{"formula": "AuPd5Ta4", "sg": "Cmmm", "xc": "PET-OMat-S (machine-learned potential)", "remark": "without LO-TO splitting", "highest zone-center phonon [cm-1]": 192}
{"formula": "V2Os", "sg": "P-3m1", "case": "on the lattice of Nb2Os", "xc": "DFT (r2SCAN)", "density of states within about 0.2 eV of the Fermi level [states/eV per atom]": 0.642}